DFT (PBEsol) predicts that monoclinic titanium copper oxide (TiCu3O4) (P2/m) has a magnetic moment of 0.12 μB/atom.